Simulation summary

Task: estimate the harmonic transition-state theory on r2SCAN+rVV10//rev-vdW-DF2 result for the MoOF$_{4}$* + B* → MoOF$_{3}$* + BF* step on the (110) surface of Mo (remark: the same calculation in rev-vdW-DF2 missed its lab check on barriers).
Answer: log10 of the forward rate constant in s⁻¹ (200 °C, per site at unit coverages) 5.3, log10 of the forward rate constant in s⁻¹ (300 °C, per site at unit coverages) 6.6, log10 of the forward rate constant in s⁻¹ (400 °C, per site at unit coverages) 7.6 and log10 of the backward rate constant in s⁻¹ (300 °C, per site at unit coverages) -1.0

Task: estimate the harmonic transition-state theory on RPBE//rev-vdW-DF2 result for the formation of CH$_{3}$O* and H* from CH$_{3}$OH* on the Ru(0001) slab with EtCp preadsorbed at a surface density of 1.3 nm⁻² (A = 1.59 nm²).
Answer: log10 of the forward rate constant in s⁻¹ (200 °C) 5.4, log10 of the forward rate constant in s⁻¹ (300 °C) 6.6, log10 of the forward rate constant in s⁻¹ (400 °C) 7.5 and log10 of the backward rate constant in s⁻¹ (300 °C, per site at unit coverages) 6.0